Q: What does r2SCAN give for an In atom (bonded to 4 O; to 5 O without the defect; 1.69 Å from the defect) at an O vacancy (charge +2; the missing O was bonded to 1 In, 1 Ga and 1 Zn; nearest metals In at 1.7 Å, Zn at 2.1 Å, Zn at 3.0 Å, Ga at 3.1 Å and Ga at 3.4 Å) in InGaZnO4 with an amorphous structure (remark: such values missed their lab check, which had only other elements; a learned potential made the glass; includes a lasting rearrangement of the glass)?
A: The quadrupole coupling C_Q of ¹¹⁵In is -322 MHz and the field-gradient asymmetry η is 0.58.